Calculated properties

We ran HSE06 hybrid DFT on neutral $\mathrm{Pt_{i}}$ in CaPtGe [P31m, trigonal] (27-atom cell, from the pure elements) (remark: doubtful: it includes the strain energy of another functional's geometry) and found that its formation energy E$_f$ is 0.54 eV.
When the (001) face of Ca$_3$VN$_3$ [Cmcm, orthorhombic] (5.0 Å film) is calculated with HSE06 hybrid DFT, the computed electronic band gap is 1.57 eV.
When $\mathrm{Ga_{Zn}}$ in AgZn$_2$AlS$_4$ [I-42m, tetragonal] (1 in 8) is calculated with r2SCAN+rVV10, the computed maximum gap around the Fermi energy is 1.848 eV and the computed highest occupied to lowest unoccupied eigenvalue gap is 0.000 eV.
When BeNaAgSnSe$_4$ [I-4, tetragonal] is calculated with HSE06 hybrid DFT, the computed electronic band gap is 1.11 eV.
When Al$_2$Si$_2$S$_5$O [Cm, monoclinic] is calculated with SevenNet-l3i5 (machine-learned potential), the volume is 17.9 Å³/atom.
We ran HSE06 hybrid DFT on $\mathrm{Pd_{Pt}}$ (site 1 of 2) in D022 VPt$_3$ (1 in 24) and found that its energy of substitution is 0.17 eV.
We ran r2SCAN meta-GGA on $\mathrm{Ga_{Ge}}$ (site 4 of 6) in Ge$_5$Si [C2, monoclinic] (1 in 40) and found that its lattice parameter along the a axis is 8.354 Å, its b is 8.355 Å, its unit-cell parameter c is 7.024 Å, its average nearest-neighbor distance at the 4-coordinate dopant site is 2.487 Å and its relative change in mean atomic volume is 0.043 %.
We ran HSE06 hybrid DFT on the (10-11) face of Ir$_2$Rh [P-3m1, trigonal] (11.0 Å film) and found that its electronic DOS in a window of about ±0.2 eV centered on the Fermi energy is 0.879 states/eV per atom.
We ran r2SCAN meta-GGA on the (10-10) face of HfPtGe [P-62m, hexagonal] (11.6 Å film) and found that its surface energy σ is 2.22 J m⁻².
We ran r2SCAN+D3(BJ) on Nb$_2$WS$_5$Se [Cm, monoclinic] and found that its lattice parameter along the a axis is 5.731 Å, its b is 9.901 Å, its unit-cell parameter c is 6.406 Å, its ρ$_{calc}$ is 5.818 g/cm³, its average distance from each atom to its closest neighbor is 2.437 Å and its conventional unit cell angle β is 107.0 °.
When spinel MnGa$_2$O$_4$ is calculated with MACE-MPA-0 (machine-learned potential) (remark: not the ground state), the polycrystalline Poisson's ratio ν (Hill average) is 0.343, the longitudinal sound speed in the polycrystalline material is 6.604 km/s, the transverse sound velocity v$_t$ of the polycrystalline aggregate is 3.232 km/s and the Θ$_D$ (elastic) is 481.2 K.
We ran HSE06 hybrid DFT on Zr3PtN [Cmcm] (remark: doubtful: it includes the strain energy of another functional's geometry) and found that its formation energy from the elements is -1.36 eV atom⁻¹.
We ran HISS on $\mathrm{O_{F}}$ (site 2 of 6) in a sheet of ZnBi$_2$F$_{12}$ (2.78% O) and found that its computed maximum gap around the Fermi energy is 5.219 eV, its computed highest occupied to lowest unoccupied eigenvalue gap is 5.219 eV, its net μ$_{spin}$ per cell is 1 Bohr magnetons and its maximum spin magnetic moment on a single atom is 0.911 Bohr magnetons.
When Ir substituting for Pb in alpha-PbO [P4/nmm] (1 in 16) is calculated with DFT-LDA (remark: doubtful: differences from other cells or methods may come from unequal k-meshes, smearings or other settings), the maximum spin magnetic moment on a single atom is 0.703 Bohr magnetons.
We ran HSE06 hybrid DFT on BaSbAs [P3m1, trigonal] and found that its electronic DOS in a window of about ±0.2 eV centered on the Fermi energy is 0.149 states/eV per atom.
We ran HSE06 hybrid DFT on neutral $\mathrm{Nb_{Hf}}$ (site 1 of 3) in Hf$_3$Ta$_3$NbC$_7$ [P1, triclinic] (28-atom cell) and found that its electronic DOS in a window of about ±0.4 eV centered on the Fermi energy is 0.237 states/eV per atom.
We ran r2SCAN+D3(BJ) on neutral $\mathrm{N_{i}}$ in H$_2$HgNCl [Pmma, orthorhombic] (40-atom cell, from the pure elements) (remark: doubtful: it includes the strain energy of another functional's geometry) and found that its formation energy E$_f$ is 2.37 eV.
We ran HSE06 hybrid DFT on Nb substituting for Ti in HfTi2Pt4Sb4 [I-42m] (1 in 8) (remark: doubtful) and found that its computed maximum gap around the Fermi energy is 0.773 eV and its net μ$_{spin}$ per cell is 1 Bohr magnetons.
We ran DFT (PBEsol) on SmZn$_2$Al$_2$ [I4/mmm, tetragonal] (remark: not the ground state) and found that its volume is 18.8 Å³/atom.
When TiPdNiGa [F-43m] is calculated with vdW-DF-cx (remark: doubtful: it includes the strain energy of another functional's geometry), the formation energy from the elements is -0.59 eV atom⁻¹.
When neutral $\mathrm{V_{Pt}}$ in SrYPt$_2$Ga$_2$ [C2/m, monoclinic] (24-atom cell, from the pure elements) is calculated with DFT (PBEsol), the formation energy E$_f$ is 2.52 eV.
When $\mathrm{Ga_{Al}}$ (10-fold site) in ScV$_4$Al$_8$ [I4/mmm, tetragonal] (1 in 16) is calculated with rev-vdW-DF2, the electronic DOS in a window of about ±0.4 eV centered on the Fermi energy is 0.709 states/eV per atom.
When neutral $\mathrm{Hg_{Zn}}$ (site 2 of 3) in Cd$_4$HgZn$_3$Se$_8$ [P3m1, trigonal] (48-atom cell) is calculated with HSE12, the computed maximum gap around the Fermi energy is 1.379 eV and the computed highest occupied to lowest unoccupied eigenvalue gap is 1.379 eV.
When the (110) face of CoFe [Pm-3m, cubic] (4.0 Å film) is calculated with PBEsol+DMFT, the largest lasting magnetic moment of any d shell in the paramagnetic regime is 2.558 Bohr magnetons and the max. instantaneous d moment is 2.770 Bohr magnetons.